Calculated properties

According to GGA-PBEsol, Ta (space group Im-3m) (remark: not checked against measurements) has a ρ₀λ product (constant mean free path approximation) of 4.12 ×10⁻¹⁶ Ω m². At the HSE06 on r2SCAN geometries level, an In atom (neighbours O at 2.11, 2.11, 2.12, 2.14 and 2.17 Å; nearest metal In at 3.15 Å; 3.03 Å from the defect) at an O vacancy (charge +1; the missing O was bonded to 1 In and 2 Zn; nearest metals Zn at 1.8 Å, In at 1.9 Å, Zn at 1.9 Å, Zn at 2.9 Å and In at 3.0 Å) in amorphous In-Ga-Zn-O (In:Ga:Zn = 1:1:4) (remark: a learned potential made the glass; this form is never the stable one in HSE06) shows a s-like net spin within the atom's PAW radius of -0.001 electrons, a p component of the local spin magnetization in the PAW sphere of -0.001 electrons and a d contribution to the atomic spin moment inside the PAW sphere of 0.000 electrons. At the PBE0-D3(BJ)/SMD//B3LYP-D4 level, the acid attack by aqueous H₃O⁺ on Si(OH)F₂-OH that hydrolyzes its Si-O bond (3 further explicit waters, etchant at 1 mol/L, associative path) (remark: this method missed its lab check; in ωB97M-V/SMD it lies below a neighboring minimum, so is no barrier from that side; probably too high, as the hydronium must stay beside the bond) shows a G(TS2) − G(separated reactants) for H transfer at 25 °C of 52.4 kJ mol⁻¹ and a Gibbs energy ΔG of transition state 3 (hydrogen transfer step) with respect to infinitely separated reactants at 25 °C of 52.8 kJ mol⁻¹. At the scalar-relativistic ωB97M-V level, an isolated pair of neutral Cl and Pb atoms (lowest electronic state found, relative to the separate atoms) (remark: not checked against measurements) shows an interaction energy ΔE_int at 0.7 Å of 677.9 eV, an interaction energy ΔE_int at 0.8 Å of 411.7 eV and an interaction energy ΔE_int at 0.9 Å of 258.0 eV. According to HSE06 on r2SCAN+rVV10 geometries, P21/c Hf₀.₅Zr₀.₅O₂ with 12.5% of the cations replaced by Ce (clamped to the polar phase's (111) plane at +2% biaxial strain, in its own lowest orientation, one quasi-random Hf14Zr14Ce4O64 cell) (remark: not checked against measurements) has a calculated band gap E_g (counting any defect levels) of 4.1 eV. According to PBEsol on r2SCAN+rVV10 geometries, an unsupported (011) nanosheet comprising 8 cationic layers of orthorhombic Pca21-ZrO₂ (polar axis c, with 3 NH3 taken up on each face per 38 Å² cell) (remark: not checked against measurements; it may have no barrier to the lower form; some molecules are loosely bound and turn easily; sensitive to the arrangement of H; only metastable) has a vacuum-level shift on going from the negatively to the positively polarised face of -0.68 eV. At the transition-state theory on ωB97M-V//r2SCAN+rVV10 level, MoOF4 adsorbed on a full inhibitor layer of acetic acid (bound by AcOH + OH* → C2H3O2* + H2O; 3.4 per nm²) on amorphous SiO2 with 4.1 OH per nm² (1.45 nm² cell, gas at 10 Pa) (remark: not checked against measurements; one patch of a glass that a learned potential made; the slab has a lower form; with estimated vibrations) shows a log10 θ_mol,eq (fractional, non-reactive) at 400 °C of -5.6. At the r2SCAN + harmonic transition-state theory level, C migration by the interstitial mechanism in ZrN (space group Fm-3m) (at rest C takes a site of N and pushes that atom out) (remark: not checked against measurements; most of the impurity would be trapped at vacancies, so a measured diffusivity would be lower) shows a common logarithm of the diffusion constant in m² s⁻¹ at 100 °C of -36.5, a common logarithm of the diffusion constant in m² s⁻¹ at 400 °C of -23.3, a common logarithm of the diffusion constant in m² s⁻¹ at 800 °C of -17.1, a diffusion activation energy Q (from the slope of the Arrhenius plot at 400 °C) of 2.19 eV and a log10 of the diffusion pre-exponential factor D_0 (m²/s) at 400 °C of -6.8. According to optB88-vdW//r2SCAN+rVV10, the reaction O-H* + HfCp(NMe2)3 → O-Hf(C5H5)(NMe2)2* + HNMe2 (HfCp(NMe2)3 = (cyclopentadienyl)tris(dimethylamido)hafnium) at a full inhibitor layer of ethanethiol (bound by EtSH + OH* → C2H5S* + H2O; 3.3 per nm²), less one molecule per cell, on a-HfO₂ slab with 6.7 surface OH per nm² (1.19 nm² cell) (remark: not checked against measurements; one patch of a glass that a learned potential made) has a reaction energy from the separated reactants to the separated products of -1.33 eV. At the r2SCAN+rVV10 level, P on Se's site in free-standing monolayer GeSe (puckered) (remark: such values missed their lab check) shows an ε(0/-1) − E_v of 0.54 eV, an E_c − ε(0/-1) of 1.07 eV and a (0/-1) charge transition level relative to the vacuum level of -4.45 eV. At the DD-PBE0 on r2SCAN geometries level, an added Ru atom in a-AlN (charge 0, mean over cells' lowest sites) (remark: not checked against measurements; a learned potential made the glass) shows an E_sol vs. isolated Ru atom of -2.97 eV. According to PBE0-D3(BJ)//ωB97X-D3(BJ), the gas-phase dissociation nBuSH → CH3CH2CH2CHSH + H (parent molecule: 1-butanethiol) (remark: not checked against measurements) has a dissociation energy at 0 K of 3.79 eV. At the r²SCAN level, an In atom (neighbours O at 2.04, 2.09, 2.12, 2.14 and 2.31 Å; nearest metal Zn at 2.92 Å; 4.61 Å from the defect) at an O vacancy (charge +1; the missing O was bonded to 2 Ga and 1 Zn; nearest metals Ga at 1.7 Å, Ga at 2.2 Å, Ga at 3.1 Å, Zn at 3.3 Å and Zn at 3.4 Å) in amorphous In-Ga-Zn-O (In:Ga:Zn = 1:1:2) (remark: not checked against measurements; a learned potential made the glass; this method's Ga and In couplings were 30 to 70% too small in two measured radicals; the isotropic part lacks core polarization; this form is never the stable one in HSE06) shows an A_iso(¹¹⁵In) of 187 MHz, a weakest principal hyperfine coupling to the indium-115 nucleus of 184 MHz, a middle eigenvalue of the In-115 hyperfine matrix (ordered by magnitude) of 185 MHz and an A_max(¹¹⁵In) (hyperfine principal value of largest magnitude) of 193 MHz. At the r2SCAN+rVV10//rev-vdW-DF2 level, H₂O on (131)-oriented C54 TiSi₂ with a mixed Si/Ti terminating layer (crystal axes chosen so that a < b < c) (remark: the same calculation in rev-vdW-DF2 missed its lab check on binding energies) shows a harmonic Gibbs free energy of adsorption at 10 Pa and 200 °C of -0.16 eV, a harmonic Gibbs free energy of adsorption at 10 Pa and 300 °C of 0.05 eV and a harmonic Gibbs free energy of adsorption at 10 Pa and 400 °C of 0.26 eV. According to RPBE//r2SCAN+rVV10, the reaction Al(CH3)3(g) → Al(CH3)2* + CH3* (dissociative adsorption; Al(CH3)2 goes to the N atom and CH3 to the Al atom) at two bonded surface atoms (bare Al and bare N) on bare AlN(10-10) surface (1.23 nm² cell) (remark: r2SCAN+rVV10 missed its lab check on barriers) has an activation barrier relative to the adsorbed state of 0.07 eV, a relative energy of the transition state (zero = separated reactants) of -1.62 eV and a reverse activation energy of 0.15 eV. At the PBE0-D3(BJ) level, the gas-phase reaction POCl3 + NH3 → POCl2(NH2) + HCl (remark: not checked against measurements) shows a heat of reaction at 298 K (ΔH, negative if exothermic) of -23.4 kJ mol⁻¹ and a ΔrS(298 K, 1 bar) of 11 J/(mol K). According to BEEF-vdW on rescaled rev-vdW-DF2 geometries, one Ga atom filling a single Sc vacancy 4.9 Å beneath the Al/Sc-terminated (111) facet of Al₃Sc (remark: the same calculation in rev-vdW-DF2 missed its lab check on pure metals) has an energy change on replacing one scandium atom with gallium drawn from gaseous GaH₃ less 3/2 H₂, the removed atom going to solid scandium of 1.40 eV. According to binary-encounter-Bethe (BEB) theory on Hartree-Fock orbitals with an ωB97M-V threshold, gaseous WHF2 (name: difluorohydridotungsten) (remark: not checked against measurements; Hartree-Fock's electronic state may differ from DFT's; a ground state's spin is unsure) has a maximum total ionisation cross section by electron impact of 6.82 Å² and an electron energy at which the ionization cross section peaks of 93 eV. At the r2SCAN+rVV10 level, an isolated Mo adatom on W(110) with 25% Sn in the top layer (remark: the added element's arrangement is assumed) shows a minimum adatom–W distance at the TS of the lowest-barrier hop of 2.28 angstrom, a transition-state height above the clean surface's topmost atom, for the lowest-barrier hop of 1.50 angstrom, a q_Bader(TS), lowest-barrier hop of 0.14 e and an absolute Hirshfeld spin moment of the adatom at the saddle point of the easiest hop of 2.07 μB. According to r2SCAN+rVV10, tetragonal (P42/nmc) Hf0.5Zr0.5O2 with Al on 12.5% of the cation sites, Ti on 6.25% of the cation sites and compensating vacancies on 3.12% of the O sites (stress-free, one quasi-random Hf13Zr13Al4Ti2O62 cell) (remark: not checked against measurements; the tetragonal cell is distorted, and is tetragonal only on average) has a bulk modulus (Voigt–Reuss–Hill average) of 87 GPa and a Hill-averaged shear modulus of 32 GPa. At the r²SCAN level, a Zn atom (bonded to 4 O; 2.62 Å from the defect) at an O vacancy holding one H (charge +1; as H on metal; the missing O was bonded to 1 Ga and 3 Zn; nearest metals Zn at 1.8 Å, Zn at 1.9 Å, Zn at 2.6 Å, Ga at 3.0 Å and In at 3.4 Å) in amorphous InGaZnO4 (remark: such values missed their lab check; a learned potential made the glass) shows a nuclear quadrupole coupling constant C_Q of ⁶⁷Zn of -22.6 MHz and a quadrupole asymmetry parameter η of 0.89. At the optB88-vdW//rev-vdW-DF2 level, hexagonal dinickel phosphide (space group P-62m, hexagonal) (remark: not checked against measurements) shows a ΔG_f(200 °C) in the harmonic approximation, relative to solid Ni and black P of -0.442 eV per atom, a ΔG_f(300 °C) in the harmonic approximation, relative to solid Ni and black P of -0.445 eV per atom and a ΔG_f(400 °C) in the harmonic approximation, relative to solid Ni and black P of -0.448 eV per atom. According to r2SCAN+rVV10, a C atom (bonded to 3 H and B; one of 3 alike) of gaseous trimethylborane (BMe3) (isolated molecule) has a min. C-H bond distance of 1.09 angstrom, a longest C–H bond length of 1.10 angstrom and a carbon–boron bond length of 1.57 angstrom. At the ωB97M-V/C-PCM//B3LYP-D4 level, the aqueous cleavage of the In-O bond of In(OH)2(H2O)-OSn(OH)3 (a cluster model of an oxide of In, Ga, Zn or Sn, such as IGZO or ITO) by H2O2 (keeping its O-O bond) (3 further explicit waters, etchant at 1 mol/L, a path on which the metal first binds the new group) (remark: this method missed its lab check; the metal has fewer neighbors than in many solids, so may react far more easily than its film; the metal may hold too few waters; ωB97M-V's barriers on metals are below measured ones; forms with a further bridge, which can be much lower, were left out) shows an overall free-energy barrier ΔG‡ (25 °C, largest climb from the reactants or any earlier minimum) of 52.9 kJ mol⁻¹ and a log10 of the reaction rate per bond in 1/s from the Eyring equation at 25 °C with 1 M etchant of 3.5. At the RPBE//rev-vdW-DF2 level, the reaction cyclo[C(CH2CH3)(SiI2)CHCHCHCH]* → (EtCp)* + SiI2* on Si-terminated CoSi2(111) shows an energy barrier for the surface reaction from the adsorbed initial state of 0.60 eV. According to rev-vdW-DF2, AlMe3 adsorbed on bare Co(0001) (coverage 1.19 per nm², reacted: split into AlCH3 (on Co) and 2 × CH3 (on Co), 2 Al-C bonds opened) has a shortest interfacial Al-Co bond, adsorbate Al to substrate Co of 2.41 angstrom. According to PBEsol on HSE06 geometries, Ru incorporated on the Zn sublattice in wurtzite zinc oxide (charge +1, spin 5/2, about C3v symmetry, nucleus: Ru with 4 O at 2.04 to 2.05 Å, part of the defect and with the most spin) has a spin-up minus spin-down electron count in the atom's Voronoi cell of 3.506 electrons. According to transition-state theory on rev-vdW-DF2//r2SCAN+rVV10, AsH3 adsorbed on buckled-dimer p(2×2) phase of the clean (100) face of silicon (1.18 nm² cell) (remark: this method missed its lab check on desorption) has an activation energy for molecular desorption from the Arrhenius equation at 250 °C of 0.73 eV, a log10 of the molecular desorption rate constant in s⁻¹ at 150 °C of 6.8, a log10 of the molecular desorption rate constant in s⁻¹ at 250 °C of 8.5, a log10 of the molecular desorption rate constant in s⁻¹ at 350 °C of 9.6 and a log10 of the molecular desorption rate constant in s⁻¹ at 450 °C of 10.4. At the PBEsol on r2SCAN+rVV10 geometries level, a (111) superlattice of perovskite SrTiO3 and LaAlO3 (1 and 1 cation planes in turn, stress-free, space group I-4, pseudocubic axes a ≤ b ≤ c) (remark: this method missed its lab check; its symmetry isn't settled) shows an optical dielectric constant along the a axis of 5.22, a b-axis optical permittivity of 5.22 and a cc component of the high-frequency dielectric tensor ε_∞ of 5.30. According to r²SCAN, wurtzite AlN co-doped with Mg (8.33% of cation sites) and Si (8.33% of cation sites) ((0001) film at +3% biaxial strain, one quasi-random Al40Mg4Si4N48 cell, single domain) (remark: not checked against measurements) has an elastic stiffness coefficient c11 (Voigt notation) of 333 GPa, an elastic stiffness coefficient c12 (Voigt notation) of 91 GPa, an elastic stiffness coefficient c13 (Voigt notation) of 102 GPa, an elastic stiffness coefficient c33 (Voigt notation) of 276 GPa and an elastic stiffness coefficient c44 (Voigt notation) of 127 GPa. According to RPBE + harmonic transition-state theory on rescaled rev-vdW-DF2 geometries and vibrations, O migration at Pt(111) (toward the bulk) (2.1 O atoms/nm², from its most stable site on the surface to that up to 2.15 Å deep) has a lg(k/s⁻¹) at 200 °C of -22.9, a lg(k/s⁻¹) at 300 °C of -16.6 and a lg(k/s⁻¹) at 400 °C of -12.2. According to RPBE//rev-vdW-DF2, the reaction Si(CH3)2(N(C(CH3)(NCH3))(CH3))* → Me-amd* + Si(CH3)2* on Ru(0001) (Me-amd: N,N'-dimethylacetamidinate) has an energy barrier for the surface reaction from the adsorbed initial state of 0.19 eV.